Computed values

Ti-Ni-Sn compound TiNi15Sn4 (No. 123) by r2SCAN meta-GGA → Ti 3d projected DOS at the Fermi level (states/eV per Ti atom) 0.15, Ni 3d projected DOS at the Fermi level (states/eV per Ni atom) 0.55, Sn 5s projected DOS at the Fermi level (states/eV per Sn atom) 0.025, Sn 5p projected DOS at the Fermi level (states/eV per Sn atom) 0.11
ErCo9Si2 (I41/amd) by r2SCAN meta-GGA → V_zz(Si) 2.30 ×10²¹ V/m², η_Q(Si) 0.36
CaUGe2O7 (No. 5) by r²SCAN+U shifted to the HSE06 gap → direct absorption onset at α = 1 μm⁻¹ 3.30 eV, calculated E_onset − E_g 0.16 eV, direct absorption onset at α = 10 μm⁻¹ 5.90 eV, absorption coefficient at 589 nm from direct transitions 0.00 per μm, ideal solar cell efficiency η (thickness L = 0.5 μm, direct absorption) 1.1 %
C2H16N2Na4O16P4Zn (No. 2) by r²SCAN+rVV10 → effective hole mass 2° away from the [1−10] direction 7.8 m_e, effective hole mass 5° away from the [110] direction 13 m_e
scandium bismuth phosphide Sc2BiP (No. 194) by r2SCAN meta-GGA → Fermi-level density of states g(E_F) in the presence of SOC 0.49 per eV per atom
tantalum nickel germanide Ta2NiGe (No. 11) by r2SCAN meta-GGA → first-neighbor distance r(Ni–Ge) 2.32 Å, first-neighbor distance r(Ta–Ni) 2.57 Å
Sc-Rh-Ga compound Sc4RhGa12 (No. 229) by r2SCAN meta-GGA → real relative permittivity (n² − k²) at 633 nm -2.5, absorptive part ε_2 of the complex permittivity for 633 nm light 20
cesium mercury molybdenum chloride Cs2HgMoCl6 (No. 166) by r²SCAN+U+rVV10 → formation enthalpy -1.53 eV per atom